When a Zn atom (bonded to 4 O; 3.25 Å from the defect) at interstitial H (charge -1; as a hydroxyl; nearest metals Zn at 2.7 Å, In at 2.8 Å, Ga at 2.8 Å, In at 3.0 Å and Zn at 3.1 Å) in amorphous InGaZnO4 of low density (5.24 g/cm³) is calculated with LAK on r2SCAN geometries (remark: such values missed their lab check; a learned potential made the glass; metals trap two of the electrons, and in HSE06 such forms are almost never as stable as charge +1; includes a lasting rearrangement of the glass; the sign means little, as η is near 1), the ⁶⁷Zn quadrupole coupling C_Q (eQV_zz/h) is -11.3 MHz.

We ran PBE0-D3(BJ) on r2SCAN+rVV10 geometries on one H2O molecule in amorphous ZrO2 (at one cell's lowest site, centred 2.12 Å from the nearest atom of the undisturbed glass, closest contact H to O 1.31 Å) (remark: not checked against measurements; a learned potential made the glass; bonds of the glass change; for the intact gas, which may also react with the glass) and found that its ΔE_sol (free gas → dissolved state, negative if exothermic) is -0.96 eV.

When a Zn atom (bonded to 5 O at 1.99 to 2.14 Å) in amorphous indium gallium zinc oxide with an atomic ratio of In:Ga:Zn = 2:2:1 (quenched sample no. 5, free of defects) is calculated with LAK on r2SCAN geometries (remark: such values missed their lab check; a learned potential made the glass), the ⁶⁷Zn quadrupole coupling C_Q (eQV_zz/h) is -12.1 MHz.

We ran a collision-limit estimate on PBE0-D3(BJ) on the gas-phase reaction Ru(CO)4(thf) → Ru(CO)4 + THF (thf: tetrahydrofuran) (remark: not checked against measurements) and found that its log10 of the upper limit to the high-pressure-limit rate constant (s⁻¹) at 200 °C is 12.0.

When a single Mo adatom on monolayer MoS2 under 3% of biaxial tension is calculated with r2SCAN+rVV10 (remark: this method missed its lab check on metal adatoms), the E_ads (vs. isolated atom, negative = bound) is -2.693 eV.

When gaseous MnI3 (name: manganese triiodide) is calculated with ωB97M-V//ωB97X-D3(BJ) (remark: spin-contaminated; lacks the spin-orbit correction), the cation relaxation energy (E_rearranged − E_neutral geometry) is -0.66 eV.

When the reaction Hf-N-H* + AlCl3 → Hf-N-AlCl2* + HCl (next cycle's ligand exchange; following N-H* + HfCl4 → N-HfCl3* + HCl and then N-HfCl3* + NH3 → N-HfCl2(NH2)* + HCl and then N-HfCl2(NH2)* + NH3 → N-HfCl(NH2)2* + HCl and then N-HfCl(NH2)2* + NH3 → N-Hf(NH2)3* + HCl; the grafted Hf is bonded to one N and two NH2 of the surface) on β-Si3N4(0001), surface coverage 6.0 NH2 nm⁻² and 6.0 NH nm⁻² (1.50 nm² surface cell) is calculated with r2SCAN+rVV10 (remark: this method missed its lab check on barriers; the saddle may be that of another motion), the energy barrier measured from the adsorbed state is 1.24 eV, the ETS relative to separated reactants is -1.96 eV, the reverse barrier relative to an intermediate state is 0.52 eV and the ΔE‡_overall, largest rise from any state to a subsequent one, desorption step included is 1.70 eV.

We ran r2SCAN+rVV10 on In(NMe2)3 adsorbed on hydroxylated α-Al2O3(0001), with 15.3 bridging OH per nm² (adsorbed without dissociation, 0.73/nm²) and found that its q_ads (Bader, net) is 0.09 e and its change in vacuum level on adsorption is 0.05 eV.